Within DFT-PBEsol, the IrIn₂(110) surface in Fm-3m (4.5-Å-thick slab) is found to have an E_vac − E_F of 4.31 eV.
Within DFT-r2SCAN, a neutral missing In atom in Y₁₀In₃Sn₃ in P-62m (simulation box of 32 atoms) is found to have an average outward breathing displacement of the defect's nearest neighbours of 0.030 Å and a largest atomic shift in the host crystal of 0.140 Å.